Calculated properties

1. monoclinic HfWO5 (Pm, No. 6): r2SCAN (remark: doubtful: the average over energy may be far from the value at the Fermi level itself, and can even change the other way) electronic density of states near the Fermi level (within about 0.4 eV) 0.005 states/eV per atom